Simulation summary

compound & symmetry & method & density of states at the Fermi energy including spin-orbit interaction [per eV per atom] & atomization energy per atom with SOC [eV/atom] \\
\hline
Al2HfZr9 & P4/mmm & r²SCAN & 0.94 & 5.46 \\